## (11-20)-oriented Zn2PI surface in No. 156, 6.1 Å thick layer
PBEsol results
ionization potential: 5.59 eV